Q: What does optB88-vdW//rev-vdW-DF2 give for the reaction Zn(C2H5)* → Zn* + C2H5* on Rh(111) (remark: the same calculation in rev-vdW-DF2 missed its lab check)?
A: The activation barrier from the adsorbed reactant is 0.49 eV.

Q: What does RPBE//rev-vdW-DF2 give for decomposition of adsorbed CCCHCO to adsorbed CHCC and adsorbed CO on the Co(0001) surface?
A: The activation barrier from the adsorbed reactant is 0.32 eV.

Task: estimate the optB88-vdW//rev-vdW-DF2 result for the reaction MoCp(CO)3* → Mo(CO)3* + (Cp)* on Mo(110) (remark: the same calculation in rev-vdW-DF2 missed its lab check; DFT didn't follow the whole path).
Answer: activation barrier from the adsorbed reactant 2.57 eV

Task: estimate the rev-vdW-DF2 result for the elementary step CH3CHO* + * → CH2CHO* + H* on Ru(0001) (remark: this method missed its lab check).
Answer: activation barrier from the adsorbed reactant 0.24 eV and energy of the transition state relative to the gas-phase reactant -0.98 eV

Task: estimate the RPBE//rev-vdW-DF2 result for dissociation of adsorbed C2H2 into 2 adsorbed CH on the Al/Ir-terminated IrAl(110) surface.
Answer: activation barrier from the adsorbed reactant 2.02 eV and energy of the transition state relative to the gas-phase reactant -0.05 eV

Task: estimate the RPBE//rev-vdW-DF2 result for the reaction Al(CH3CH(CH2)CH3)2(CH2CHCH2)* → Al(CH3CH(CH2)CH3)(CH2CHCH2)* + CH3CH(CH2)CH3* on Al/Ni-terminated NiAl(110) (remark: the barrier may be far too high, as the path may not begin at the reactant's lowest pose; the reactant is unbound in this method, so this means little).
Answer: activation barrier from the adsorbed reactant 0.51 eV

Task: estimate the RPBE//rev-vdW-DF2 result for the formation of (CH3)3CN* and H* from (CH3)3CNH* on the Mo/N-terminated β-Mo2N(001) slab.
Answer: activation barrier from the adsorbed reactant 1.02 eV

Task: estimate the optB88-vdW//rev-vdW-DF2 result for C5H6(ad) → C5H5(ad) + H(ad) on the (111) facet of Ir (remark: the same calculation in rev-vdW-DF2 missed its lab check).
Answer: activation barrier from the adsorbed reactant 0.70 eV and energy of the transition state relative to the gas-phase reactant -1.66 eV

Task: estimate the optB88-vdW//rev-vdW-DF2 result for the reaction cyclo[CH2CH2CH2CH2CH2CH2CHCH]* → cyclo[CH2CH2CH2CHCH2CH2CHCH]* + H* on Si-terminated PtSi(011) (axes b < a < c) (remark: the same calculation in rev-vdW-DF2 missed its lab check).
Answer: activation barrier from the adsorbed reactant 2.33 eV and energy of the transition state relative to the gas-phase reactant 0.42 eV

Task: estimate the optB88-vdW//rev-vdW-DF2 result for *CHCHCHCHCC → *CCHCHCHCC + *H on t-WSi2(112) (tetragonal phase, Si-terminated) (remark: the same calculation in rev-vdW-DF2 missed its lab check; the surface itself rearranges).
Answer: activation barrier from the adsorbed reactant 1.39 eV

Q: What does optB88-vdW//rev-vdW-DF2 give for CH3CH2C(ads) → CH3CHC(ads) + H(ads) on Al-terminated RuAl(100) (remark: the same calculation in rev-vdW-DF2 missed its lab check)?
A: The activation barrier from the adsorbed reactant is 0.55 eV.

Task: estimate the optB88-vdW//rev-vdW-DF2 result for the reaction CH3CCHC(CH2)O* → CH3CCHCCH2* + O* on Ni/Si-terminated NiSi(111) (remark: the same calculation in rev-vdW-DF2 missed its lab check).
Answer: activation barrier from the adsorbed reactant 1.05 eV